Simulation summary

orthorhombic Ir2Si (space group Pnma, #62), antimony replacing silicon (SbSi), 1 in 8
functional: optB88-vdW
remark: doubtful: it includes the strain energy of another functional's geometry
energy of substitution: 2.42 eV

triclinic Bi2AuF12 (space group P-1, #2)
functional: rVV10
enthalpy of formation: -1.73 eV per atom

trigonal Bi2Sn4Cu5Au (space group P3m1, #156), neutral vacancy on the tin sublattice (VSn) (site 3 of 4), 36-atom cell, from the pure elements
functional: DFT (PBEsol)
defect formation enthalpy ΔHf: 1.71 eV

tetragonal Ir3MgSr2Sb4 (space group P-4m2, #115), neutral vacancy on the strontium sublattice (VSr), 30-atom cell
functional: r2SCAN meta-GGA
electronic density of states near the Fermi level (within about 0.4 eV): 0.536 states/eV per atom

scheelite-type ScLiF4
functional: r2SCANh
computed widest band gap in the vicinity of the Fermi level: 8.263 eV
computed E_gap (HOMO-LUMO): 8.263 eV

orthorhombic InNiMg(100) slab (space group Pnma, #62), 12.8 Å film
functional: DFT-LDA
remark: doubtful: it includes the strain energy of another functional's geometry
surface energy γ: 1.42 J/m2

TlCaI3, lead replacing thallium (PbTl) in a sheet, 1 in 6
functional: r2SCAN+rVV10
remark: doubtful: it includes the strain energy of another functional's geometry
energy of substitution: 1.41 eV

BaMg7Al5 (space group Cm), neutral Mg vacancy (next to 6 Al, 1 Ba and 7 Mg), 26-atom cell
functional: sX-LDA
electronic density of states near the Fermi level (within about 0.4 eV): 0.401 states/eV per atom

monoclinic TiZrS2Se2 (space group P2/m, #10), freestanding sheet, 2 layers
functional: HSE06+D3(BJ)
computed minimum direct band gap: 0.693 eV

Zr3AlN (space group Cmcm)
functional: MACE-MPA-0 (machine-learned potential)
average volume per atom: 17.3 Å^3/atom

orthorhombic Sn2Al2Sr3(100) slab (space group Immm, #71), 6.7 Å film
functional: HSE06 hybrid DFT
electronic density of states near the Fermi level (within about 0.2 eV): 0.638 states/eV per atom

M-YTaO4 (space group C2/c), C substituting for O (3-fold site), 12.5% C
functional: r2SCAN meta-GGA
remark: doubtful: two programs disagree under PBEsol
maximum spin magnetic moment on a single atom: 1.060 Bohr magnetons

monoclinic Zn6Hg3CdS10 (space group Pm, #6)
functional: M06-SX
remark: doubtful: it includes the strain energy of another functional's geometry
ΔH_mix relative to Hg2Zn3S5 (R3m) and Cd2Zn3S5 (R3m): -0.344 meV atom⁻¹

hexagonal NaSe (space group P63/mmc, #194)
functional: HISS
computed bandgap energy: 1.88 eV

Cd2SnS2Se (space group P3m1), (11-20) surface, 7.9 Å film
functional: WC
computed bandgap energy: 0.67 eV

InGaP2 (space group P3m1)
functional: DFT (PBEsol)
average volume per atom: 22.7 Å^3/atom

Ba2BiTaO6 (space group R-3), Pd substituting for Bi, 1 in 4
functional: DD-r2SCANH
maximum spin magnetic moment on a single atom: 1.585 Bohr magnetons

orthorhombic In4ZnBa (space group Cmcm, #63)
functional: DFT (PBEsol)
bulk elastic modulus: 43 GPa

purple gold (Al2Au), sodium replacing aluminum (NaAl), 3.12% Na
functional: r2SCAN+SOC
remark: doubtful
electronic density of states near the Fermi level (within about 0.4 eV): 0.313 states/eV per atom

monoclinic Al3Pt2Sr2 (space group C2/m, #12)
functional: r2SCAN meta-GGA
cell length a: 11.47 Å
lattice parameter b: 4.185 Å
unit-cell parameter c: 7.550 Å
ρ: 6.898 g/cm3
mean nearest-neighbor separation: 2.724 Å
β (conventional cell): 120.9 degrees

tetragonal SnLaMg (space group P4/nmm, #129), neutral vacancy on the lanthanum sublattice (VLa), 24-atom cell
functional: HSE06 hybrid DFT
electronic density of states near the Fermi level (within about 0.4 eV): 0.504 states/eV per atom

triclinic MnCl2Br2 (space group P-1, #2), niobium replacing manganese (NbMn), 1 in 6
functional: r2SCAN+rVV10
cell length a: 6.013 Å
lattice parameter b: 6.922 Å
unit-cell parameter c: 6.957 Å
average distance from the dopant site to its 6 nearest neighbors: 2.434 Å
relative variation of the volume per atom: 2.803 %

tetragonal ordered BeSe0.5Te0.5(110) slab (space group I-42d, #122), 5.7 Å film
functional: GLLB-SC
computed minimum direct band gap: 2.830 eV

Na2UTeO7 (space group Ama2), Pb substituting for Na (8-fold site), 1 in 8
functional: LDA+U
remark: doubtful: the moment doesn't fit the electron count, so bands are partly filled on this k-mesh
total spin moment ms of the cell: 0.701 Bohr magnetons
maximum spin magnetic moment on a single atom: 0.125 Bohr magnetons

cubic SnCaSr(110) slab (space group F-43m, #216), 13.6 Å film
functional: HSEsol
remark: doubtful: it includes the strain energy of another functional's geometry
surface energy γ: 0.61 J/m2

SrNiTeO6 (space group P312), (11-20) surface, 7.5 Å film
functional: DFT (PBEsol)
remark: doubtful: the cells may be in different spin or electronic states, so their differences needn't come from the stated change
surface energy γ: 1.38 J/m2

monoclinic V3Mg2O8(100) slab (space group C2/m, #12), 4.9 Å film
functional: r2SCAN meta-GGA
surface energy γ: 1.19 J/m2

orthorhombic Ru2Nb2CN (space group Imma, #74)
functional: PET-OMat-S (machine-learned potential)
bulk elastic modulus: 274 GPa

tetragonal Pd2PtSc (space group P4/mmm, #123), neutral vacancy on the platinum sublattice (VPt), 32-atom cell
functional: HSE06 hybrid DFT
electronic density of states near the Fermi level (within about 0.4 eV): 0.437 states/eV per atom

monoclinic Zr3S3Se2Te (space group Cm, #8), freestanding sheet, 1 layer
functional: rev-vdW-DF2
remark: doubtful
work function: 5.27 eV

orthorhombic Y2MgBaO5(100) slab (space group Immm, #71), 3.8 Å film
functional: SevenNet-0 (machine-learned potential)
surface energy γ: 0.97 J/m2

monoclinic Al4RhIr(010) slab (space group C2/m, #12), 5.4 Å film
functional: MACE-MPA-0 (machine-learned potential)
surface energy γ: 1.92 J/m2